* Au2HgSiS3Te [No. 8]: MACE-MPA-0 (machine-learned potential) polycrystalline shear modulus in the Voigt-Reuss-Hill approximation 5.84 GPa, Young's modulus (Voigt–Reuss–Hill average) 15.43 GPa, ν (Hill average) 0.322, polycrystalline longitudinal sound velocity 1.852 km/s, polycrystalline transverse sound velocity 0.949 km/s, Debye temperature from elastic constants 105.4 K
* ordered Sc0.8Al0.2N [No. 71]: GGA-PBEsol polycrystalline shear modulus in the Voigt-Reuss-Hill approximation 162.5 GPa, Young's modulus (Voigt–Reuss–Hill average) 390.5 GPa, ν (Hill average) 0.202, polycrystalline longitudinal sound velocity 10.03 km/s, polycrystalline transverse sound velocity 6.131 km/s, Debye temperature from elastic constants 916.5 K
* ordered CdGe0.5Si0.5As1.5P0.5 [No. 1]: PET-OMAD-S (machine-learned potential) polycrystalline shear modulus in the Voigt-Reuss-Hill approximation 30.73 GPa, Young's modulus (Voigt–Reuss–Hill average) 79.68 GPa, largest normal-mode wavenumber at the simulation cell's Brillouin-zone center 434.2 cm-1, alloy formation enthalpy from the I-4 parent compounds Cd2GeSiP4 and Cd2GeSiAs4 1.256 meV/atom, ν (Hill average) 0.296, polycrystalline longitudinal sound velocity 4.556 km/s
* SrMgNBr [R-3m]: PET-MAD-S 1.6+D3(BJ) (machine-learned potential) polycrystalline shear modulus in the Voigt-Reuss-Hill approximation 39.23 GPa, Young's modulus (Voigt–Reuss–Hill average) 97.36 GPa, elastic stiffness coefficient c11 121.5 GPa, elastic stiffness coefficient c12 41.49 GPa, elastic stiffness coefficient c13 26.37 GPa, elastic stiffness coefficient c33 132.2 GPa
* ZrPtIn [No. 216]: PET-OMAD-S (machine-learned potential) polycrystalline shear modulus in the Voigt-Reuss-Hill approximation 23.72 GPa, Young's modulus (Voigt–Reuss–Hill average) 66.92 GPa, elastic stiffness coefficient c11 169.3 GPa, elastic stiffness coefficient c12 103.1 GPa, elastic stiffness coefficient c44 18.93 GPa, ν (Hill average) 0.411
* ordered Ga2Se2.5S0.5 [No. 8]: GGA-PBEsol polycrystalline shear modulus in the Voigt-Reuss-Hill approximation 13.96 GPa, Young's modulus (Voigt–Reuss–Hill average) 34.59 GPa, largest normal-mode wavenumber at the simulation cell's Brillouin-zone center 336.8 cm-1, alloy formation enthalpy from the Cm parent compounds Ga2S3 and Ga2Se3 5.097 meV/atom, ν (Hill average) 0.239, polycrystalline longitudinal sound velocity 3.025 km/s
* RuPtGeSi [No. 26]: MACE-MPA-0 (machine-learned potential) polycrystalline shear modulus in the Voigt-Reuss-Hill approximation 65.84 GPa, Young's modulus (Voigt–Reuss–Hill average) 174.0 GPa, ν (Hill average) 0.321, polycrystalline longitudinal sound velocity 4.808 km/s, polycrystalline transverse sound velocity 2.468 km/s, Debye temperature from elastic constants 331.9 K
* ordered Zn2BiI0.5Br0.5 [No. 82]: PET-OMAD-S (machine-learned potential) polycrystalline shear modulus in the Voigt-Reuss-Hill approximation 9.84 GPa, Young's modulus (Voigt–Reuss–Hill average) 26.53 GPa, elastic stiffness coefficient c11 36.09 GPa, elastic stiffness coefficient c12 26.85 GPa, elastic stiffness coefficient c13 23.70 GPa, elastic stiffness coefficient c33 41.02 GPa